DFT results

Compound	Space group	Case	Method	Remark	Result	experiment
BaIrNiSi2	I-4m2	-	HSE06 hybrid DFT	-	DOS within ~0.4 eV of EF 0.423 states/eV per atom	-
La1 S2	Immm, no. 71	-	GGA-PBEsol	-	ΔEf -1.9 eV/atom	La1 S2 (phase not stated): formation enthalpy -156.7 kcal/mol (298 K)
Ca3 Rh1 Sr1	P-1, no. 2	-	GGA-PBEsol	-	minimum optical phonon frequency ω_min at the Γ point (imaginary modes negative) 37.32 cm^-1	-
Ti2NbRu6Al3	C2/m	neutral Ru vacancy (next to 4 Al, 1 Nb and 3 Ti), 24-atom cell	HSE12s	-	DOS within ~0.4 eV of EF 0.388 states/eV per atom	-
2H-YCuO2 (11-20) surface	-	5.3 Å film	HISS	-	calculated smallest direct gap 3.710 eV	-
Cs1 Hg1 Na1 Te2	I-4m2, no. 119	neutral antisite tellurium on the mercury sublattice, 45-atom cell	DD-RSH-CAM	-	calculated max. energy gap near EF 1.489 eV; calculated E_gap (HOMO-LUMO) 1.489 eV	-
CsInBiH	P3m1	(11-20) surface, 4.8 Å film	HSE06 hybrid DFT	-	specific surface energy 0.3 J/m2	-
In1 Ru1 Sc2	P4/mmm, no. 123	-	r2SCAN meta-GGA	doubtful	Fermi-surface average of vF 6.038 10⁵ m/s	-
As2 Au1 Cs3 K2 (11-20) surface	R-3m, no. 166	11.9 Å film	HISS	-	IP 2.4 eV	-
Bi1 Hf2 Sb5	Cm, no. 8	-	r2SCAN meta-GGA	-	B0 75 GPa	-
Fe8 Ga1 Sc3	Cm, no. 8	substitutional osmium on the iron site (site 1 of 4), 1 in 24	GGA-PBEsol	doubtful: it relaxed to a cell whose proportions differ from the given one's by over 8%	DOS within ~0.4 eV of EF 0.835 states/eV per atom; spin polarization around the Fermi energy -4.80 %; total spin moment ms of the cell 33.07 μ_B; highest spin magnetic moment among all atomic sites 1.847 μ_B	-
Ga3B15P16O2	Cm	close pair	r2SCAN meta-GGA	-	shortest O–O distance 3.287 Å	-
Pt3 Te2 (0001) surface	R32, no. 155	10.6 Å film	r2SCAN meta-GGA	-	mean nearest-neighbour distance 2.661 Å; film thickness (nucleus to nucleus) 9.141 Å; shortest interatomic distance 2.649 Å	-
Ba3 Cu4 P4	P-3m1, no. 164	neutral interstitial phosphorus, 33-atom cell, from the pure elements	HSE06 hybrid DFT	doubtful: it includes the strain energy of another functional's geometry	energy of formation -0.5 eV	-
ZnSnSiO5	C2/c	-	GGA-PBEsol	-	average volume per atom 12 Å3/atom	-
Br2 Cl3 Cs2 Hf1 I1	Fmm2, no. 42	-	vdW-DF-cx	-	ΔEf -2.2 eV/atom	-
Cu4 S5 Se1 Si2	Cm, no. 8	-	N12	doubtful: it includes the strain energy of another functional's geometry	energy of mixing ΔE_mix (reference states: Cu2SiS3 and Cu2SiSe3, both in space group Cmc21) 0.858 meV/atom	-
Ga1 Pt4 Zn3 (1 0 0) surface	I4/mmm, no. 139	8.0 Å film	HSE06 hybrid DFT	-	calculated bandgap 0.0 eV	-
In3N2P	Cc	Ge substituting for P, 1 in 6	HSE06 hybrid DFT	doubtful: it includes the strain energy of another functional's geometry	substitution energy E_sub 1.9 eV	-
F6 In1 La1	Fm-3m, no. 225	substitutional chlorine on the fluorine site, 1 in 24	r2SCAN meta-GGA	-	average nearest-neighbor distance at the 2-coordinate dopant site 2.672 Å	-
Nb1 O1	Pm-3m, no. 221	-	WC	-	DOS within ~0.4 eV of EF 0.418 states/eV per atom	-
Pd5In2Ge	Pbam	Si substituting for In, 1 in 8	PET-MAD-S 1.6 (machine-learned potential)	-	substitution energy E_sub 0.1 eV	-
As2 Co2 Ni3	Ibam, no. 72	-	GGA-PBEsol	-	average volume per atom 11 Å3/atom	-
Hf2 S3 Se5 Ta2	Pm, no. 6	-	r²SCAN+D3(BJ)	-	ΔEf -1.3 eV/atom	-